Computed values

At the r2SCAN meta-GGA level, K7GaAs2 (space group Immm) shows a bulk modulus of 6 GPa.